DFT results

Within r²SCAN + spin-orbit coupling, C$_{5}$H$_{11}$KO$_{8}$S (P2$_{1}$) is found to have a spin splitting ΔE$_{VB}$ of 1 meV and a CB spin splitting of 0.00 meV. Within r²SCAN + spin-orbit coupling, Cs2ZrI4Br2 (C2/m) is found to have a spin splitting ΔE$_{VB}$ of 0.00 meV, a valence-band spin-splitting coefficient α of 0.00 eV Å, a CB spin splitting of 0.00 meV and a CB spin-splitting coefficient α of 0.00 eV Å. KPH$_{4}$ (Cmcm) was studied in r²SCAN + spin-orbit coupling, where its spin splitting ΔE$_{VB}$ equals 0.00 meV, its valence-band spin-splitting coefficient α equals 0.00 eV Å, its CB spin splitting equals 0.00 meV and its CB spin-splitting coefficient α equals 0.00 eV Å. FeLa$_{6}$Br$_{10}$ (P4$_{1}$) was studied in r²SCAN + spin-orbit coupling, where its spin splitting ΔE$_{VB}$ equals 2 meV and its CB spin splitting equals 0.00 meV. Within r²SCAN + spin-orbit coupling, C$_{16}$H$_{8}$S$_{3}$ (Pmn2$_{1}$) is found to have a spin splitting ΔE$_{VB}$ of 0.00 meV and a CB spin splitting of 0.00 meV. Within r²SCAN + spin-orbit coupling, C$_{12}$H$_{8}$N$_{4}$O (Fdd2) is found to have a spin splitting ΔE$_{VB}$ of 0.00 meV and a CB spin splitting of 0.00 meV. Within r²SCAN + spin-orbit coupling, GeIrSe (P2$_{1}$/c) is found to have a spin splitting ΔE$_{VB}$ of 0.00 meV, a valence-band spin-splitting coefficient α of 0.00 eV Å, a CB spin splitting of 0.00 meV and a CB spin-splitting coefficient α of 0.00 eV Å. PtPdSr$_{2}$O$_{6}$ (R-3) was studied in r²SCAN + spin-orbit coupling, where its spin splitting ΔE$_{VB}$ equals 0.00 meV, its valence-band spin-splitting coefficient α equals 0.00 eV Å, its CB spin splitting equals 0.00 meV and its CB spin-splitting coefficient α equals 0.00 eV Å. AlHI (P-1) was studied in r²SCAN + spin-orbit coupling, where its spin splitting ΔE$_{VB}$ equals 0.00 meV, its valence-band spin-splitting coefficient α equals 0.00 eV Å, its CB spin splitting equals 0.00 meV and its CB spin-splitting coefficient α equals 0.00 eV Å. Ni$_{3}$Rb$_{2}$Se$_{4}$ (Fddd) was studied in r²SCAN + spin-orbit coupling, where its spin splitting ΔE$_{VB}$ equals 0.00 meV, its valence-band spin-splitting coefficient α equals 0.00 eV Å, its CB spin splitting equals 0.00 meV and its CB spin-splitting coefficient α equals 0.00 eV Å. Within r²SCAN + spin-orbit coupling, HgN$_{3}$ (mercury(I) azide) (P2$_{1}$/c) is found to have a spin splitting ΔE$_{VB}$ of 0.00 meV, a valence-band spin-splitting coefficient α of 0.00 eV Å, a CB spin splitting of 0.00 meV and a CB spin-splitting coefficient α of 0.00 eV Å. Within r²SCAN + spin-orbit coupling, PbCs$_{3}$Ge$_{2}$Br$_{9}$ (P-3m1) is found to have a spin splitting ΔE$_{VB}$ of 0.00 meV, a valence-band spin-splitting coefficient α of 0.00 eV Å, a conduction-band spin-orbit splitting Δ$_{SO}$ of 0.76 eV, a CB spin splitting of 0.00 meV and a CB spin-splitting coefficient α of 0.00 eV Å. C$_{4}$H$_{4}$N$_{6}$S$_{4}$Zn (P2$_{1}$2$_{1}$2$_{1}$) was studied in r²SCAN + spin-orbit coupling, where its spin splitting ΔE$_{VB}$ equals 0.00 meV and its CB spin splitting equals 2 meV. Within r²SCAN + spin-orbit coupling, C$_{6}$H$_{8}$Cl$_{8}$N$_{4}$Pt (Pnnm) is found to have a spin splitting ΔE$_{VB}$ of 0.00 meV, a valence-band spin-splitting coefficient α of 0.00 eV Å, a CB spin splitting of 0.00 meV and a CB spin-splitting coefficient α of 0.00 eV Å. Within r²SCAN + spin-orbit coupling, YPbKBr$_{6}$ (P-31c) is found to have a spin splitting ΔE$_{VB}$ of 0.00 meV, a valence-band spin-splitting coefficient α of 0.00 eV Å, a CB spin splitting of 0.00 meV and a CB spin-splitting coefficient α of 0.00 eV Å. AlH$_{4}$ (P-31m) was studied in r²SCAN + spin-orbit coupling, where its spin splitting ΔE$_{VB}$ equals 0.00 meV, its valence-band spin-splitting coefficient α equals 0.00 eV Å, its CB spin splitting equals 0.00 meV and its CB spin-splitting coefficient α equals 0.00 eV Å. SrCa8Bi6 (R-3) was studied in r²SCAN + spin-orbit coupling, where its spin splitting ΔE$_{VB}$ equals 0.00 meV, its valence-band spin-splitting coefficient α equals 0.00 eV Å, its CB spin splitting equals 0.00 meV and its CB spin-splitting coefficient α equals 0.00 eV Å. Within r²SCAN + spin-orbit coupling, C$_{4}$H$_{10}$Al$_{3}$FNO$_{13}$P$_{3}$ (P-1) is found to have a spin splitting ΔE$_{VB}$ of 0.00 meV, a valence-band spin-splitting coefficient α of 0.00 eV Å, a CB spin splitting of 0.00 meV and a CB spin-splitting coefficient α of 0.00 eV Å. C$_{15}$H$_{11}$AgCl$_{3}$N$_{5}$O$_{3}$ (P-1) was studied in r²SCAN + spin-orbit coupling, where its spin splitting ΔE$_{VB}$ equals 0.00 meV, its valence-band spin-splitting coefficient α equals 0.00 eV Å, its CB spin splitting equals 0.00 meV and its CB spin-splitting coefficient α equals 0.00 eV Å. Within r²SCAN + spin-orbit coupling, CdSr$_{4}$F$_{10}$ (I4/m) is found to have a spin splitting ΔE$_{VB}$ of 0.00 meV, a valence-band spin-splitting coefficient α of 0.00 eV Å, a CB spin splitting of 0.00 meV and a CB spin-splitting coefficient α of 0.00 eV Å. Ba$_{5}$As$_{2}$O$_{12}$S$_{2}$ (Pm) was studied in r²SCAN + spin-orbit coupling, where its spin splitting ΔE$_{VB}$ equals 0.00 meV and its CB spin splitting equals 0.00 meV. Li$_{5}$NAt$_{2}$ (Immm) was studied in r²SCAN + spin-orbit coupling, where its spin splitting ΔE$_{VB}$ equals 0.00 meV, its valence-band spin-splitting coefficient α equals 0.00 eV Å, its CB spin splitting equals 0.00 meV and its CB spin-splitting coefficient α equals 0.00 eV Å. TiThO$_{4}$ (I4$_{1}$/amd) was studied in r²SCAN + spin-orbit coupling, where its spin splitting ΔE$_{VB}$ equals 0.00 meV, its valence-band spin-splitting coefficient α equals 0.00 eV Å, its CB spin splitting equals 0.00 meV and its CB spin-splitting coefficient α equals 0.00 eV Å. C$_{13}$H$_{10}$Cl$_{2}$O$_{3}$S (P-1) was studied in r²SCAN + spin-orbit coupling, where its spin splitting ΔE$_{VB}$ equals 0.00 meV, its valence-band spin-splitting coefficient α equals 0.00 eV Å, its CB spin splitting equals 0.00 meV and its CB spin-splitting coefficient α equals 0.00 eV Å. Within r²SCAN + spin-orbit coupling, PbPdB$_{2}$O$_{6}$ (R-3) is found to have a spin splitting ΔE$_{VB}$ of 0.00 meV, a valence-band spin-splitting coefficient α of 0.00 eV Å, a CB spin splitting of 0.00 meV and a CB spin-splitting coefficient α of 0.00 eV Å. CoInO3 (Pnma) was studied in r²SCAN + spin-orbit coupling, where its spin splitting ΔE$_{VB}$ equals 0.00 meV, its valence-band spin-splitting coefficient α equals 0.00 eV Å, its CB spin splitting equals 0.00 meV and its CB spin-splitting coefficient α equals 0.00 eV Å. MgSnSi2O6 (C2/c) was studied in r²SCAN + spin-orbit coupling, where its spin splitting ΔE$_{VB}$ equals 0.00 meV, its valence-band spin-splitting coefficient α equals 0.00 eV Å, its CB spin splitting equals 0.00 meV and its CB spin-splitting coefficient α equals 0.00 eV Å. Within r²SCAN + spin-orbit coupling, Cs$_{4}$HI$_{2}$Br (P2/m) is found to have a spin splitting ΔE$_{VB}$ of 0.00 meV, a valence-band spin-splitting coefficient α of 0.00 eV Å, a CB spin splitting of 0.00 meV and a CB spin-splitting coefficient α of 0.00 eV Å. Within r²SCAN + spin-orbit coupling, PtCeRa$_{2}$O$_{6}$ (Fm-3m) is found to have a spin splitting ΔE$_{VB}$ of 0.00 meV, a valence-band spin-splitting coefficient α of 0.00 eV Å, a CB spin splitting of 0.00 meV and a CB spin-splitting coefficient α of 0.00 eV Å. Within r²SCAN + spin-orbit coupling, Sn$_{2}$Sr$_{5}$P$_{6}$ (Pbam) is found to have a spin splitting ΔE$_{VB}$ of 0.00 meV, a valence-band spin-splitting coefficient α of 0.00 eV Å, a CB spin splitting of 0.00 meV and a CB spin-splitting coefficient α of 0.00 eV Å. Within r²SCAN + spin-orbit coupling, Bi$_{2}$CuCs$_{5}$ (R-3m) is found to have a spin splitting ΔE$_{VB}$ of 0.00 meV, a valence-band spin-splitting coefficient α of 0.00 eV Å, a CB spin splitting of 0.00 meV and a CB spin-splitting coefficient α of 0.00 eV Å. KRbSiSe$_{3}$ (C2/m) was studied in r²SCAN + spin-orbit coupling, where its spin splitting ΔE$_{VB}$ equals 0.00 meV, its valence-band spin-splitting coefficient α equals 0.00 eV Å, its CB spin splitting equals 0.00 meV and its CB spin-splitting coefficient α equals 0.00 eV Å.